Cu3Au-type Ir3Ti, substitutional zirconium on the titanium site (Zr_Ti), 1 out of 8
functional: DFT-PBEsol
density of states N(E) averaged over approximately EF ± 0.4 eV: 0.726 states/eV per atom

Sc3Te4 (#65), substitutional vanadium on the scandium site (site 1 of 2), 1 out of 12
functional: hybrid DFT (HSE06)
density of states N(E) averaged over approximately EF ± 0.4 eV: 0.265 states/eV per atom
spin polarization P close to the Fermi level: -2.72 %
total spin moment per cell: 2.756 Bohr magnetons
maximum site-projected spin moment: 2.758 Bohr magnetons

Ga2Ru2Sc (#127), neutral scandium-on-gallium antisite (Sc_Ga), 30-atom simulation cell
functional: r²SCAN+SOC
density of states N(E) averaged over approximately EF ± 0.4 eV: 0.413 states/eV per atom

GaIrO4 (#109)
functional: TM
density of states N(E) averaged over approximately EF ± 0.4 eV: 0.380 states/eV per atom